We ran r2SCAN on rhombohedral Ca₃B₂N₄ (R-3m) and found that its average volume per atom is 14 Å^3/atom.

We ran r2SCAN on a monoclinic Rh₂Ir₂Si₃As(100) slab (P2₁/c) and found that its surface energy is 0.7 J m⁻².

When tetragonal Cd₃Te₂Br₂ (P4₂/nmc) is calculated with G0W0 with spin-orbit coupling, the calculated VBM–CBM gap is 2.1 eV.

When cubic Rb₂NaGdH₆ (Fm-3m) is calculated with r2SCAN+rVV10, the calculated VBM–CBM gap is 2.8 eV.